Simulation summary

According to DFT (PBEsol), the RbMnSb(100) surface (space group #129) (film thickness 11.5 Å) (remark: not the ground state) has an average nearest-neighbour interatomic distance of 2.926 Å, a z_max − z_min of the slab's atomic positions of 10.09 Å and a minimum atomic pair distance r_min of 2.578 Å.
According to DFT (PBE), the Ru₂PAs(010) surface (space group #26) (film thickness 19.5 Å) has an average nearest-neighbour interatomic distance of 2.305 Å, a z_max − z_min of the slab's atomic positions of 18.14 Å and a minimum atomic pair distance r_min of 2.195 Å.